Computed values

| Formula | Space group | Method | Remark | Direction-averaged hole mass m$_{h}$ (harmonic mean) [m_0] |
|---|---|---|---|---|
| Mg2VI6 | P-31m | rVV10 | doubtful | 2.107 |